O4 Ru1 [P4̄3n] by r²SCAN+rVV10 -> electron density-of-states effective mass 4.0 mₑ, 300 K effective density of conduction-band states N_C 2e+20 per cm³, energy difference between the first and second conduction bands 0.00 eV, hole effective mass 5.7 mₑ, DOS effective mass m*_DOS (holes) 9.4 mₑ, VB effective density of states at room temperature 7.2e+20 per cm³
Ca7 Hf1 N6 [Ibam] by DFT (r2SCAN) -> electron density-of-states effective mass 0.42 mₑ, 300 K effective density of conduction-band states N_C 6.8e+18 per cm³, energy difference between the first and second conduction bands 1.07 eV, hole effective mass 2.2 mₑ, DOS effective mass m*_DOS (holes) 2.6 mₑ, VB effective density of states at room temperature 1e+20 per cm³
La1 Na1 O6 Se2 [P2₁/c] by DFT (r2SCAN) -> electron density-of-states effective mass 1.9 mₑ, 300 K effective density of conduction-band states N_C 6.4e+19 per cm³, energy difference between the first and second conduction bands 0.09 eV, hole effective mass 2.6 mₑ, DOS effective mass m*_DOS (holes) 5.3 mₑ, VB effective density of states at room temperature 3e+20 per cm³
Ac1 Br1 Cr1 O4 [C2/m] by DFT (r2SCAN) -> electron density-of-states effective mass 17 mₑ, 300 K effective density of conduction-band states N_C 1.7e+21 per cm³, energy difference between the first and second conduction bands 0.00 eV, hole effective mass 1.4 mₑ, DOS effective mass m*_DOS (holes) 8.3 mₑ, VB effective density of states at room temperature 5.9e+20 per cm³